| crystal | symmetry | functional | calculated density [g/cm3] | energy above the lowest-energy combination of other phases [meV per atom] | E_coh [eV atom⁻¹] |
|---|---|---|---|---|---|
| CrMnNaI6 | R3 | r2SCAN | 4.80 | 109 | 2.49 |
| CsFe2TeSe2 | Cmcm | r2SCAN+rVV10 | 5.04 | 0 | 3.81 |